Within DD-r²SCAN, O-site As ($\mathrm{As_{O}}$) in quartz (SiO$_2$) (P3$_2$21, No. 154) (μ$_{tot}$(q = 0) = 1 μB, μ$_{tot}$(q = -1) = 0 μB) (remark: a lower state was found) is found to have a mass-weighted atomic displacement between the relaxed 0 and -1 charge states of 1.74 amu^½ Å and a maximum displacement of any atom between the q = 0 and q = -1 geometries of 0.11 Å.
Within DD-r²SCAN, Si-site Rh ($\mathrm{Rh_{Si}}$) in beta-Si$_3$N$_4$ (P6$_3$/m, No. 176) (net spin moment: 1 μB for charge -2, 0 μB for charge -3, metastable defect configuration for charge -2) (remark: one charge is never the lowest (negative U); the spin is unsure) is found to have a mass-weighted atomic displacement between the relaxed -2 and -3 charge states of 8.43 amu^½ Å and a maximum displacement of any atom between the q = -2 and q = -3 geometries of 1.13 Å.